First-principles data

crystal; functional; remark; log₁₀ of the forward rate constant kf (s⁻¹) at 200 °C; log₁₀ of the forward rate constant kf (s⁻¹) at 300 °C; log₁₀ of the forward rate constant kf (s⁻¹) at 400 °C; log₁₀ of the backward rate constant kb (s⁻¹) at 300 °C
ring opening of adsorbed cyclo[C(C)CCCHCHCH] to CCCHCHCHCC* on Ru(10-15); harmonic transition-state theory on rev-vdW-DF2; this method missed its lab check on barriers; 4.3; 5.9; 7.0; 6.0